First-principles data

Crystal, Space group, System, Method, Remark, Result
BiLuSr2O6, "Fm-3m, no. 225", -, SevenNet-l3i5+D3(BJ) (machine-learned potential), -, maximum phonon frequency at Γ (simulation cell) 780.4 1/cm
Cs2LiAlCl6, Fm-3m, at 1 GPa, evGW0@r2SCAN, -, "calculated direct gap Eg,dir 7.222 eV"
Ga3PdSr, "I4mm, no. 107", -, r2SCAN, -, ρλ along the c-axis 15.69 10⁻¹⁶ Ω m²
Cu4CdLi5, "Cmmm, no. 65", -, PET-OMat-S (machine-learned potential), -, mean atomic volume 14.4 A^3/atom
IrCa2O3, "Immm, no. 71", -, r2SCAN-L, -, mean atomic volume 13.2 A^3/atom
VMoS3Te, "P3m1, no. 156", -, SCAN+rVV10, -, net magnetic moment μ 0.15 Bohr magnetons per atom
ordered SnS0.5Te0.5, "Pmn21, no. 31", -, PET-MAD-S 1.6 (machine-learned potential), doubtful: it includes the strain energy of another functional's geometry, formation energy per atom -0.36 eV/atom
BaAuNaTeSe, "P2, no. 3", -, optPBE-vdW, -, hole effective mass mh* harmonically averaged over directions 0.761 m_0; arithmetic mean of the Voigt and Reuss shear moduli 8.33 GPa; Hill-averaged Young's modulus 22.56 GPa; maximum phonon frequency at Γ (simulation cell) 207.5 1/cm; NaAuBaSe2–NaAuBaTe2 mixing energy (P2/c endmembers as reference) 7.049 meV per atom; Poisson's ratio νH in the Hill approximation 0.354
Cu4BaAs2, "Cmmm, no. 65", 5 GPa, OFR2, -, density of states N(E) averaged over approximately EF ± 0.2 eV 0.383 states/eV per atom
CsBrF2, "R-3m, no. 166", (0001) in-plane biaxial strain of +0.75%, RS-DDH, -, calculated band-gap energy 6.78 eV
La2Ir2Ni, Immm, +4.5% biaxial strain in the (001) plane, PET-OMat-S (machine-learned potential), -, elastic strain energy 47.56 meV per atom; avg. in-plane stress (+ = tension) 7.430 GPa
PbIn2SrCl6, "R3, no. 146", -, HSE06, -, calculated band-gap energy 4.29 eV